Formula; Symmetry; Case; Method; Remark; Result
gas-phase reaction Si(CH3)2(N(CH3)2)2 + Si(NH2)(OSiH3)3 → Si(CH3)2(NH2)(N(CH3)2) + Si(OSiH3)3(N(CH3)2); -; "second reactant: a molecular model of an amino group on oxide; surface modeled: silicon oxynitride"; PW6B95-D3(BJ)//ωB97X-D3(BJ); not checked against measurements; heat of reaction ΔH at 298 K -0.8 kJ/mol
wurtzite GaN; P63mc; Al on Ga's site next to Li on Ga's site, net spin 3 μB at charge +1 and 2 μB at charge 0; HISS; "the same atoms are lower as another defect; the spin is unsure; this method missed its lab check"; "E(+/0) - E_VBM 0.41 eV; donor ionization energy (+/0) 3.65 eV"
Q³ α-cristobalite SiO2(101) surface (4.9 SiOH nm⁻²); -; "band of the bend of OH bonded to Si (mixed with the Si-O stretch of OH bonded to Si; 2 modes per cell) at the reacting site after the step O-H* + Si(nPr)Cl3 → O-SiCl3* + C3H8, 1.6 nm² cell"; DFT (PBEsol); "not checked against measurements; the product may have lower forms; rough, from few k-points"; IR band intensity per simulation cell (sum over both field directions parallel to the surface) 240 km/mol
fluorinated bixbyite In2O3(111) with a bridging fluorine density of 3.4 × 10¹⁴ cm⁻²; -; "C atom (in C3H9Si; bonded to 3 H and Si; one of 3 alike) of reacted SiMe3Cl (split into C3H9FSi (with F from the slab, with no bond to the surface) and Cl (on In)), coverage 0.56 per nm²"; r2SCAN+rVV10; other products may be lower; "smallest bond length d(C–H) 1.09 Å; largest bond length d(C–H) 1.10 Å; C–Si bond length 1.85 Å; perpendicular height above the outermost heavy atom of the adsorbate-free substrate 1.9 Å"
Mg_Al defect near the interface between amorphous Al2O3 and the amorphous InGaZnO4 beneath it; -; 0.5 Å into the amorphous Al2O3 from interface 2, at a site bonded to 4 O; TASK; "one site in one model; shallow levels aren't counted"; "equilibrium trap charge state with EF at Ev of a-InGaZnO4 0.00 e; q at EF = E_CBM of amorphous InGaZnO4 -1 e"
monoclinic HfO2; -; nearest-neighbor H_i–In_Hf pair, net spin 1 μB at charge -1 and 0 μB at charge -2, in a metastable form at charge -2; hybrid DFT (HSE06); "one charge is never the lowest (negative U); a lower electronic state was found; the pair isn't bound at some charges; one charge would lose its carrier to a band; the host also self-traps holes; such values missed their lab check"; photoluminescence linewidth at 0 K for recombination of a valence-band hole with the defect in charge state -2 0.48 eV
ZnF2(110); -; ligand transfer F* + Al(CH3)3 → CH3* + AlF(CH3)2, which hands CH3 to a top Zn atom (originally bonded to 5 F), 1.65 nm² cell; r2SCAN+rVV10; not checked against measurements; "energy of the most strongly bound state found relative to the separated reactants -2.15 eV; reaction energy from the strongest-bound state located to the separated products 2.28 eV"
cubic RuSi; No. 221; Pt in solid solution, rich limits set by the pure elements or spontaneous vacancies, ignoring other compounds; DFT (r2SCAN); "this method missed its lab check; this route is in doubt"; "equilibrium activation energy Q for diffusion via Si vacancies in the Ru-rich limit, measured from its lowest-energy site 4.19 eV; Q (V_Si mechanism, equilibrium, Si-rich, from the most stable site) 5.00 eV"
molybdenite (MoS2); No. 194; nearest-neighbor H_i–Ta_Mo pair, 2H polytype, at the measured lattice, charge 0, C2v symmetry, local vibrational mode: the 2nd highest of 4; DFT (PBEsol); -; mode frequency (harmonic) 1528 cm^-1
polar orthorhombic (Pca21) HfO2 with La on 6.25% of the cation sites and compensating vacancies on 1.56% of the O sites; -; (001) film at -3% biaxial strain, one quasi-random Hf30La2O63 cell, uniform polarization reversal with the polar and spacer layers swapping roles; HSE06 on r2SCAN+rVV10 geometries; -; calculated band-gap energy (at the transition state) 5.3 eV
reaction AlH(CH3)2I* + Cu* → AlH(CH3)I* + Cu(CH3)* on Al/Cu-terminated θ-CuAl2(101); -; -; rev-vdW-DF2; "this method missed its lab check; a bond is so stretched that an adsorbate may be little more than its pieces; the barrier may be far too high, as the path may not begin at the reactant's lowest pose; only an estimate, as no saddle converged; further bonds break past the saddle"; activation barrier from reactants adsorbed at infinite separation 0.99 eV
the reaction Ti(N(CH3)2)4(g) + 2 SiH3Cl(g) → TiSi2(s) + 2 HN(CH3)2(g) + 2 CH3NCH2(g) + 2 H2(g) + 2 HCl(g); -; -; rev-vdW-DF2; this method missed its lab check, putting depositions too far uphill; "E_elec(products) − E_elec(reactants) 3.62 eV; ΔG_rxn (200 °C, each gas at 1 bar) 0.30 eV; ΔG_rxn (300 °C, each gas at 1 bar) -0.35 eV; ΔG_rxn (400 °C, each gas at 1 bar) -0.99 eV"
intermediate of the gas-phase ligand exchange Cu(hfac)(vtms) + BH3 → CuH(vtms) + BH2OC(CF3)(CHC(CF3)(O)); -; "singlet, with both the old and the new bonds; hfac: hexafluoroacetylacetonate, vtms: vinyltrimethylsilane, SiC5H12"; ωB97X-D3(BJ); -; "B–O distance (bond formed in the reaction) 1.52 Å; bond order (Mayer) of the B–O bond formed on going from reactants to products 0.76"
V2N; P-31m; Rh migration by the vacancy mechanism, on V's site, paired with a vacancy of V; DFT (r2SCAN); "not checked against measurements; activation energies built on it missed their lab check"; "migration barrier within the (001) plane 2.69 eV; upper bound on the 3D migration barrier 2.88 eV; E_saddle,max (solute hops) − E_min (solute–vacancy pair) 1.89 eV"
cubic Cu; No. 225; cleavage along a (111) plane doped with Sn at Cu sites, 18.09 Sn per nm² or 1 per primitive cell of the plane, neutral cell, cut between atomic planes 2.06 Å apart; DFT (r2SCAN); -; "unrelaxed separation energy at an opening displacement of 0.25 Å 0.104 J m-2; unrelaxed separation energy at an opening displacement of 0.45 Å 0.241 J m-2; unrelaxed separation energy at an opening displacement of 0.49 Å 0.270 J m-2; unrelaxed separation energy at an opening displacement of 0.65 Å 0.386 J m-2; unrelaxed separation energy at an opening displacement of 0.9 Å 0.555 J m-2; unrelaxed separation energy at an opening displacement of 1.4 Å 0.824 J m-2"
amorphous 2:1:3 indium-gallium-zinc oxide; -; "Zn atom (bonded to 5 O; 3.50 Å from the defect) at an O vacancy (charge +2; the missing O was bonded to 1 In, 1 Ga and 2 Zn; nearest metals Zn at 2.2 Å, Ga at 2.3 Å, Zn at 2.4 Å, In at 2.6 Å and Zn at 3.4 Å)"; LAK on r2SCAN geometries; "such values missed their lab check; a learned potential made the glass"; C_Q(⁶⁷Zn) 15.9 MHz
gas-phase dissociative electron attachment e⁻ + Ni(CO)2(NCMe) → Ni(CO)2⁻ + MeCN; -; NCMe: acetonitrile; r2SCAN-D4//ωB97X-D3(BJ); "not checked against measurements; the double hybrid and the other functionals disagree"; thermochemical onset at 0 K 0.51 eV
antipolar o-HfO2 (Pbca) with Ce substituted at 6.25% of the cation sites; -; clamped to the polar phase's (001) plane at +3% biaxial strain, in its own lowest orientation, one quasi-random Hf30Ce2O64 cell; DFT (LDA); not checked against measurements; calculated band-gap energy (counting any defect levels) 2.1 eV
anatase TiO2 with 1 Mg for Ti and 2 Sb for Ti in 16 formula units; -; lowest arrangement found, stress-free, space group C2; r2SCAN+rVV10; not checked against measurements; "mean bond distance around Sb 1.964 Å; effective CN of Sb atoms 6; mean bond distance around Ti 1.946 Å; effective CN of Ti atoms 5.9; mean bond distance around Mg 2.047 Å; effective CN of Mg atoms 5.9"
c-BN; -; vacancy-mediated carbon diffusion on the nitrogen sublattice, path: the lowest for long-range travel, charge 0; hybrid DFT (HSE06); not checked against measurements; "minimum eigenvalue of ΔPij = Pij(saddle) − ⟨Pij(ground state)⟩, averaged over orientations, P being the elastic dipole tensor (positive for expansion) -11.5 eV; intermediate principal value of the saddle-point elastic dipole tensor relative to the orientation-averaged ground state (positive = expansive) 7.0 eV; ΔP_max, largest principal elastic dipole of the transition state after subtracting the orientation-averaged ground-state dipole (positive for dilatation of the crystal) 35.4 eV"
A-type La2O3; -; nearest-neighbor V_O–Al_La pair, charge +1, spin 1/2, on the O site with 6 La at a mean 2.73 Å, about Cs symmetry, nucleus: La with 7 O at 2.32 to 2.73 Å, 7.43 Å from the atom with the most spin, mean of 2 alike; hybrid DFT (HSE06); the isotropic part lacks core polarization; "smallest-magnitude principal value of the HFC tensor A(¹³⁹La) 10.6 MHz; intermediate-magnitude principal value of the HFC tensor A(¹³⁹La) 10.9 MHz; largest-magnitude principal value of the HFC tensor A(¹³⁹La) 11.3 MHz"
w-AlN; -; nearest-neighbor Hf_Al–B_Al pair, charge -1, atom: B with 3 N at 1.66 to 1.67 Å, 1 Al at 2.32 Å and 1 Hf at 2.35 Å, part of the defect; PBEsol ΔSCF on r2SCAN geometries; "such values missed their lab check, which had only other elements; the ground state's spin is unsure"; B 1s BE shift referenced to the boron-on-aluminum defect with charge 0 -2.61 eV
cubic CdTe; -; nearest-neighbor V_Te–In_Cd pair, charge -1, atom: Cd with 1 Cd at 2.78 Å and 3 Te at 2.95 to 3.24 Å, 2.1 Å from the defect; PBEsol ΔSCF on r2SCAN geometries; such values missed their lab check, which had only other elements; Cd 3d core-level shift (CLS) referenced to the ideal bulk crystal -0.58 eV
interstitial H near the SiO2/4H-SiC interfaces on both polar faces (model 3); -; 1.2 Å into the amorphous SiO2 from interface 1, the Si face, (0001), of 4H-SiC against SiO2, bonded to 1 C at charge +1, bonded to 1 Si at charge -1; HISS; "one site in one model; shallow levels aren't counted"; "equilibrium defect charge at EF − EV = 0, referenced to the 4H-SiC valence band 1 e; stable charge state at the CBM of 4H-SiC -1 e"